First-principles data

When chalcopyrite AgInSe2 in I-42d is calculated with r²SCAN, the calculated band gap is 0.39 eV. In the lab, it shows a band gap of 1.18 eV.

We ran PBE on Mo3Zr2N5 in R-3m and found that its density of states within about 0.2 eV of the Fermi level is 0.513 states/eV per atom.